* Zr2Pd3NiAl2(11-20) slab (P3m1), film 4.2 angstroms in thickness: r2SCAN electronic density of states near the Fermi level (within about 0.2 eV) 0.759 states/eV per atom
* Ta2AuAl (I4/mmm): r2SCAN+SOC electronic density of states near the Fermi level (within about 0.2 eV) 0.496 states/eV per atom, average v_F 5.045 10⁵ m/s
* HfPdAgAl(110) slab (F-43m), film 9.1 angstroms in thickness: MS-PBEl electronic density of states near the Fermi level (within about 0.2 eV) 0.563 states/eV per atom
* HfPtPd2 (Cmcm): r2SCAN-L electronic density of states near the Fermi level (within about 0.2 eV) 0.274 states/eV per atom